Simulation summary

amorphous HfO2 with 6.7 OH per nm², reaction O-[C3H9Si]* + HfCp(NMe2)3 → O-Hf(C5H5)(NMe2)2* + [C3H9Si]NMe2 (HfCp(NMe2)3 = (cyclopentadienyl)tris(dimethylamido)hafnium) at a full inhibitor layer of (dimethylamino)trimethylsilane (bound by SiMe3(NMe2) + H* → SiC3H9* + C2H7N; 2.5 per nm²), 1.19 nm² cell by HSE06-D3(BJ)//r2SCAN+rVV10 (remark: not checked against measurements; a higher saddle may lie on the way; from a constrained structure, not a true saddle; one patch of a glass that a learned potential made; the true top may be higher) → apparent activation energy relative to the separated reactants 1.70 eV, activation energy E_a referenced to the adsorbed state 2.65 eV
amorphous SiOCN with 11% H (modelled as Si40O40N18C10H14), reaction Si-N + H2 → Si-H + H-N of one molecule with one Si-N bond, at one 1.73 Å bond picked as typical, with the attacked Si bonded to 2 O, 1 N and 1 C, and the leaving N to 3 Si at angles of 116° and 118° to the bond by r2SCAN+rVV10 (remark: barely checked against measurements; the glass is a bond-switching model; probably about 0.2 eV too low, to judge by coupled cluster on molecules; the attacked bond doesn't fully break) → E_TS (vs. free gas + empty glass) 2.64 eV, E_a (from the molecule's lowest state next to the bond) 2.77 eV
amorphous Al2O3 surface bearing 7.2 OH groups per nm², reaction OH* + phenol → OPh* + H2O, 1.11 nm² cell by r2SCAN+rVV10 (remark: this method missed its lab check on barriers; one patch of a glass that a learned potential made; the slab has a lower form) → apparent activation energy relative to the separated reactants -0.48 eV
bare Mo(110), reaction Mo(NtBu)2(NMe2)2 → Mo(NtBu)(NMe2)2* + NtBu* (Mo(NtBu)2(NMe2)2 = bis(tert-butylimido)bis(dimethylamido)molybdenum) at a full inhibitor layer of aniline (bound by aniline → C6H6N* + ½ H2; 2.6 per nm²), 1.54 nm² cell by r2SCAN+rVV10 (remark: not checked against measurements; from a constrained structure, not a true saddle; its electronic state is in doubt) → apparent activation energy relative to the separated reactants 6.40 eV, activation energy E_a referenced to the adsorbed state 7.35 eV, ΔE_TS, inhibited minus uninhibited surface, each at its best site 11.23 eV
amorphous SiO2 surface bearing 4.1 OH groups per nm², reaction O-H* + Ru(chd)(CO)3 → O-Ru(CO)3(chd·H)* (Ru(chd)(CO)3 = tricarbonyl(1,3-cyclohexadiene)ruthenium) at a full inhibitor layer of butylphosphonic acid (bound by BuPO3H2 + OH* → PC4H10O3* + H2O; 3.4 per nm²), less one molecule per cell,, 1.45 nm² cell by rev-vdW-DF2//r2SCAN+rVV10 (remark: not checked against measurements; one patch of a glass that a learned potential made; the slab has a lower form) → apparent activation energy relative to the separated reactants 2.03 eV, activation energy E_a referenced to the adsorbed state 2.75 eV, ΔE_TS, inhibited minus uninhibited surface, each at its best site 2.07 eV, ΔE_r for forming the adsorbed products from the non-interacting reactants 0.87 eV
clean Ru(0001), reaction Ru(cymene)(chd) → C16H21Ru* + H* (by C-H scission; Ru(cymene)(chd) = (1,3-cyclohexadiene)(p-cymene)ruthenium) at a full inhibitor layer of acetylacetone (enol) (bound by Hacac → C5H7O2* + ½ H2; 2.5 per nm²), less one molecule per cell,, 1.57 nm² cell by r2SCAN+rVV10 (remark: not checked against measurements; the top may be a constrained point on the way into the layer) → apparent activation energy relative to the separated reactants -0.18 eV, activation energy E_a referenced to the adsorbed state 0.87 eV, ΔE_TS, inhibited minus uninhibited surface, each at its best site 2.19 eV
Ta2O5 in the amorphous state, reaction Ta-O + H2 → Ta-H + H-O of one molecule with one Ta-O bond, at one 2.05 Å bond picked as typical, with the attacked Ta bonded to 6 O, and the leaving O to 3 Ta at angles of 108° and 124° to the bond by rev-vdW-DF2 on r2SCAN+rVV10 geometries (remark: barely checked against measurements; a learned potential made the glass; probably about 0.2 eV too low, to judge by coupled cluster on molecules; the search is unsure in glasses with a metal; reducing the cations instead may be far more favourable; the attacked bond doesn't fully break; a higher saddle may lie on the way) → E_TS (vs. free gas + empty glass) 1.93 eV, E_a (from the molecule's lowest state next to the bond) 1.33 eV
clean Cu(111), reaction AlMe3 → C3H8Al* + H* (by C-H scission; AlMe3 = trimethylaluminium) at a full inhibitor layer of acetic acid (bound by AcOH → C2H3O2* + ½ H2; 6.7 per nm²), less one molecule per cell,, 1.48 nm² cell by rev-vdW-DF2//r2SCAN+rVV10 (remark: not checked against measurements; the inhibitors move aside, over an unknown barrier) → apparent activation energy relative to the separated reactants 0.75 eV, activation energy E_a referenced to the adsorbed state 1.57 eV, ΔE_TS, inhibited minus uninhibited surface, each at its best site 0.42 eV, ΔE_r for forming the adsorbed products from the non-interacting reactants -0.18 eV